HfRh5 [Cmmm, #65], under an applied pressure of 8 GPa | DFT-PBEsol | near-Fermi-level density of states (DOS, window half-width ≈ 0.2 eV): 1.078 states/eV per atom
MnCoNbSi2 [I-4m2], on the lattice of MnCoZrSi2 | SOGGA | near-Fermi-level density of states (DOS, window half-width ≈ 0.2 eV): 0.989 states/eV per atom | spin polarisation in the vicinity of the Fermi level: -47.74 % | max. atomic spin moment ms: 1.467 μ_B